First-principles data

OH-terminated α-cristobalite SiO2(101) bearing 4.9 single Si–OH groups per square nanometer, C atom (in C9H23HfN2O; bonded to H, O and 2 C) of the adsorbed product of the step O-Hf(NEtMe)3* + iPrOH → O-Hf(NEtMe)2(OiPr)* + HNEtMe (earlier: Hf(NEtMe)4 binds at O-H and loses NEtMe as HNEtMe), 0.61 nm⁻² coverage by r2SCAN+rVV10 (remark: the product may have lower forms) → d(C–H) 1.10 Å, d(C–O) 1.43 Å, length of the C–C bond 1.52 Å, z − z(top heavy atom of the adsorbate-free surface) 2.0 Å
a-Al2O3 functionalized with OH at 7.2 groups/nm², C atom (bonded to 3 H and Si; C-Si 1.88 Å; one of 2 alike) of intact adsorbed trimethyl(pyrrolidino)silane, 0.90 nm⁻² coverage by r2SCAN+rVV10 (remark: one small patch, and a learned potential made the glass; the surface is metastable, as it has a lower form; a bond of the surface opens) → d(C–H) 1.09 Å, z − z(top heavy atom of the adsorbate-free surface) 2.9 Å